First-principles data

* NiAu31Tl15PbSb4P28 in Pm: r2SCAN net spin moment 0.0 μ_B/atom
* La2PtN2 in I4/mmm, #139: r2SCAN+rVV10 net spin moment 0.0 μ_B/atom
* Ti33Ge2Si13 in I422, #97: r2SCAN net spin moment 0.0 μ_B/atom
* LiCr4N5 in I4/m, #87: r2SCAN net spin moment 0.0 μ_B/atom
* BaMgO2 in P3121: r2SCAN+U net spin moment 0.0 μ_B/atom
* BaAc6Sb4Te2Se in I4/mmm, #139: r2SCAN+rVV10 net spin moment 0.0 μ_B/atom
* Ag3Po2 in P21/m, #11: r2SCAN net spin moment 0.0 μ_B/atom
* PdW4Mo3S14 in R3, #146: r2SCAN+rVV10 net spin moment 0.0 μ_B/atom
* RbTa3Mo6Si18N36 in Amm2, #38: r2SCAN net spin moment 0.0 μ_B/atom
* GaF3 in Pm-3m, #221: r2SCAN net spin moment 0.0 μ_B/atom
* Mg3Ge2Se2 in R-3m: r2SCAN+rVV10 net spin moment 0.0 μ_B/atom
* W4Sb3As3Se8 in P3, #143: HSE06+D3 net spin moment 0.0 μ_B/atom
* CsCl-type ScAl: r2SCAN net spin moment 0.0 μ_B/atom
* HfW3Cl10 in Pnnm, #58: r2SCAN+rVV10 net spin moment 0.0 μ_B/atom
* GdIn16VAs6Se36 in P1, #1: r2SCAN+rVV10 (remark: the magnetic order is undecided) net spin moment 0.1 μ_B/atom
* CaZnIn(OH)S3 in P-3m1, #164: HSEsol net spin moment 0.0 μ_B/atom
* Li3YPt2In2 in R-3m, #166: r2SCAN net spin moment 0.0 μ_B/atom
* LiAlV4O8 in I-4, #82: r2SCAN+U net spin moment 0.0 μ_B/atom
* La2Ti3O9 in P2/m, #10: r2SCAN net spin moment 0.0 μ_B/atom
* NaTaPd6 in P4/mmm, #123: r2SCAN net spin moment 0.0 μ_B/atom
* CuTa12Mo11O48 in Fmmm: r2SCAN+U (remark: the magnetic order is undecided) net spin moment 0.0 μ_B/atom
* K5AgO2S in P4/mmm, #123: r2SCAN+rVV10 net spin moment 0.0 μ_B/atom
* RhCu7Al6 in R-3m, #166: r2SCAN net spin moment 0.0 μ_B/atom
* BaZrSeS2 in P4/mbm, #127: r2SCAN+rVV10 net spin moment 0.0 μ_B/atom